Computed values

[r2SCAN] MnGeO in Pmn21, #31: formation energy = -1.0 eV/atom
[r²SCAN+U] Cs2KCu2F7 in I4/mmm, #139: formation energy = -2.5 eV/atom
[r2SCAN] MnIn4 in Im-3m, #229: formation energy = 0.0 eV/atom
[r2SCAN] MoAlSb in I4mm, #107: formation energy = -0.1 eV/atom
[r2SCAN] Sr2P2TeO9 in P-1, #2: formation energy = -2.6 eV/atom
[r2SCAN] Ti2VRu in P4/mmm: formation energy = -0.5 eV/atom
[r2SCAN] EuNiAl9 in P63/mmc, #194: formation energy = -0.3 eV/atom
[r2SCAN] SrGa2Si2 in P-3m1, #164: formation energy = -0.3 eV/atom
[r²SCAN+U+rVV10] CuNiF2 in R-3m: formation energy = -1.2 eV/atom
[r2SCAN] CaCd2TeO6 in P21/c, #14: formation energy = -1.7 eV/atom
[r2SCAN] TbAl3 in R-3m, #166: formation energy = -0.5 eV/atom
[r2SCAN] Ta9O21(PO4) in I-4, #82: formation energy = -3.0 eV/atom
[r²SCAN+rVV10] K2LiAlBi2 in Ibam: formation energy = -0.5 eV/atom
[r2SCAN] V2Au3 in P4/nmm: formation energy = -0.1 eV/atom
[r2SCAN] LiSH in Pmc21: formation energy = -0.9 eV/atom; vs experiment: LiSH (phase not stated): formation enthalpy = -254.4 kJ/mol
[r2SCAN] BaNb3O7N in Cm, #8: formation energy = -2.7 eV/atom
[r2SCAN] PbCu2GeS4 in I-42m, #121: formation energy = -0.4 eV/atom
[r²SCAN+U] Ca2CeWO6 in R-3, #148: formation energy = -3.1 eV/atom
[r2SCAN] SrPbTeO6 in P-31c, #163: formation energy = -1.6 eV/atom
[r²SCAN+rVV10] AsOF in Pna21, #33: formation energy = -1.7 eV/atom
[r2SCAN] CmTiO3Cl in C2/m, #12: formation energy = -3.3 eV/atom
[r²SCAN+U] Li5V(PO4)2F2 in P21/c, #14: formation energy = -2.7 eV/atom
[r2SCAN] La12Co5In in Immm: formation energy = -0.1 eV/atom
[r2SCAN] ordered Mg0.5Zn2.5Ga in Immm, #71: formation energy = 0.0 eV/atom
[r²SCAN+rVV10] C30H40CoN6 in P-1: formation energy = -0.1 eV/atom
[r2SCAN] Sr2Zn(SeO3)3 in P-1, #2: formation energy = -1.8 eV/atom
[r²SCAN+U] ZnNiMnO(PO4)2 in Pnma, #62: formation energy = -2.1 eV/atom
[r²SCAN+rVV10] Cs2Rh3S4 in Fmmm, #69: formation energy = -0.9 eV/atom
[r2SCAN] Li4Hf3S8 in R-3m: formation energy = -1.7 eV/atom
[r²SCAN+U] CrNpO4(OH)2 in P-1: formation energy = -2.0 eV/atom
[r2SCAN] ordered RhSb0.25As0.75 in Pm, #6: formation energy = -0.5 eV/atom
[r²SCAN+U] KPu2Cl6 in P-31m, #162: formation energy = -2.4 eV/atom